First-principles data

[MACE-MPA-0 (machine-learned potential)] titanium monofluoride [P6₃/mmc], external pressure of 10 GPa: enthalpy relative to the P42/mmc structure = 92.89 meV/atom